At the r2SCAN+rVV10 level, silicon substituted on the hafnium site at the 180° domain wall on (010) in ferroelectric Pca2_1 HfO2 (with the tetragonal pattern kept and the polar layers in register, at -2% biaxial strain across the polar axis, charge 0, defect at (0, 0, 0) of the non-polar parent's cell, one defect per 52 Å² of wall, wall moving with oxygen staying in its cation tetrahedron) (remark: not checked against measurements; the wall slides freely from some places; a well on the path isn't counted) shows an overall energy barrier for the domain wall to pass the defect, easier direction of 0.877 eV and a ΔE_barrier for the DW to pass the defect, overall, harder direction of 0.878 eV.